La,Ta-codoped polar orthorhombic HfO2 (Pca2₁) with 6.25% La and 6.25% Ta on the cation sites, (001) film at 0% biaxial strain, one quasi-random Hf28La2Ta2O64 cell, uniform polarization reversal with the polar and spacer layers swapping roles by LDA (remark: the same calculation in r2SCAN+rVV10 missed its lab check; real films switch at far lower fields) => intrinsic coercive field from the path's steepest slope (forward) 12.8 MV/cm, intrinsic coercive field from the path's steepest slope (backward) 12.8 MV/cm
Fe_Ga-H complex near the a-SiO2/a-InGaZnO4 interface, 2.6 Å into the amorphous InGaZnO4 from interface 1 by HSE (remark: one site in one model) => net spin moment (charge state +3) 3 μB, largest Hirshfeld spin of one atom, on Fe (charge state +3) 2.49 μB
Ru(0001), with a quarter layer of O in hcp hollows (2×2), band of the antisymmetric deformation of CH3 bonded to N (mixed with the umbrella of CH3 bonded to N; the higher in wavenumber of 2 such; 16 modes per cell) at the reacting site after the step Hf(NMe2)4 → Hf(NMe2)3* + NMe2*, 1.0 nm² cell by r2SCAN+rVV10 (remark: such values missed their lab check in r2SCAN+rVV10; the product may have lower forms) => harmonic wavenumber of the band's lowest mode 1437 cm-1, harmonic wavenumber of the band's highest mode 1510 cm-1
the reaction Al(C2H5)3* → Al(C2H5)2* + C2H5* on Al/Sc-terminated Al3Sc(111) precovered with 5.2 C2H5 per nm², 1.16 nm² cell by r2SCAN+rVV10//rev-vdW-DF2 (remark: the same calculation in rev-vdW-DF2 missed its lab check on clean surfaces' barriers; the layer rearranges into a higher form than its reference, and a lower one may exist; it binds differently on the clean surface) => energy of the transition state less that on the clean surface, both relative to the gas 2.61 eV